Calculated properties

compound, symmetry, theory, mean atomic volume [A^3/atom]
Ti2Hf, P6/mmm, r²SCAN, 19.1